DFT-PBEsol predicts that LaYFe2CGe2 (Cm) has a lowest zone-center optical phonon frequency (negative if imaginary) of 109.2 cm⁻¹.
DFT-PBEsol gives Sc5CO5 (C2/m, no. 12) a lowest zone-center optical phonon frequency (negative if imaginary) of 157.3 cm⁻¹.
MACE-MPA-0 (machine-learned potential) predicts that Pt5NiCu4 (P4/mmm, no. 123) has a lowest zone-center optical phonon frequency (negative if imaginary) of 41.70 cm⁻¹.
DFT-PBEsol gives Zr5NbC5 (C2/m, no. 12) a lowest zone-center optical phonon frequency (negative if imaginary) of 167.3 cm⁻¹.
DFT-PBEsol gives V4Al5 (I4/mmm, no. 139) a lowest zone-center optical phonon frequency (negative if imaginary) of 167.2 cm⁻¹.
PET-OMat-S (machine-learned potential) predicts that ScFe6Ge4 (R-3m, no. 166) (remark: not the ground state) has a lowest zone-center optical phonon frequency (negative if imaginary) of 75.71 cm⁻¹.
PET-OMat-S (machine-learned potential) gives Sc3Rh (Pnma, no. 62) a lowest zone-center optical phonon frequency (negative if imaginary) of 17.27 cm⁻¹.
SevenNet-0 (machine-learned potential) gives MnCoPtAl (F-43m, no. 216) a lowest zone-center optical phonon frequency (negative if imaginary) of 93.18 cm⁻¹.
EAM (force field) gives Au3Ag7 (C2/m, no. 12) a lowest zone-center optical phonon frequency (negative if imaginary) of 51.06 cm⁻¹.
MACE-MPA-0 (machine-learned potential) predicts that NbVSb4 (Cm, no. 8) has a lowest zone-center optical phonon frequency (negative if imaginary) of 85.83 cm⁻¹.
DFT-PBEsol gives Ba3Cu2O6 (I4/mmm, no. 139) a lowest zone-center optical phonon frequency (negative if imaginary) of 65.91 cm⁻¹.
PET-OMat-S (machine-learned potential) gives Co3CuAl2 (P3m1, no. 156) a lowest zone-center optical phonon frequency (negative if imaginary) of 68.70 cm⁻¹.
DFT-r2SCAN gives BaAg2BiAs (P4/nmm, no. 129) a lowest zone-center optical phonon frequency (negative if imaginary) of 31.26 cm⁻¹.
PET-OMat-S (machine-learned potential) predicts that TiV6Mo5 (Cmmm) has a lowest zone-center optical phonon frequency (negative if imaginary) of 128.7 cm⁻¹.
DFT-PBEsol predicts that TaNb4CN4 (I4mm, no. 107) has a lowest zone-center optical phonon frequency (negative if imaginary) of 71.55 cm⁻¹.
PET-OMAD-S (machine-learned potential) predicts that Ca2VIr3 (P63/mmc, no. 194) has a lowest zone-center optical phonon frequency (negative if imaginary) of 66.89 cm⁻¹.
PET-OMat-S (machine-learned potential) gives BaSrAgBi (F-43m) a lowest zone-center optical phonon frequency (negative if imaginary) of 52.32 cm⁻¹.
SevenNet-0 (machine-learned potential) gives MnFe5Al6 (Cmmm, no. 65) a lowest zone-center optical phonon frequency (negative if imaginary) of 92.33 cm⁻¹.
DFT-PBEsol predicts that BaSrPd2P2 (P-3m1, no. 164) has a lowest zone-center optical phonon frequency (negative if imaginary) of 72.16 cm⁻¹.
PET-MAD-S 1.6 (machine-learned potential) predicts that FrLi2As (Pmmn, no. 59) has a lowest zone-center optical phonon frequency (negative if imaginary) of 25.90 cm⁻¹.
MACE-MPA-0 (machine-learned potential) gives YFe4Sn6 (I-42m, no. 121) a lowest zone-center optical phonon frequency (negative if imaginary) of 44.03 cm⁻¹.
DFT-PBEsol predicts that Sc4Ru2PdGa (R-3m) has a lowest zone-center optical phonon frequency (negative if imaginary) of 92.85 cm⁻¹.
DFT-PBEsol gives Mg8Ga (I4/mmm, no. 139) a lowest zone-center optical phonon frequency (negative if imaginary) of 98.85 cm⁻¹.
PET-OMat-S (machine-learned potential) predicts that Mg2Y3Au3Zn (Amm2, no. 38) has a lowest zone-center optical phonon frequency (negative if imaginary) of 60.83 cm⁻¹.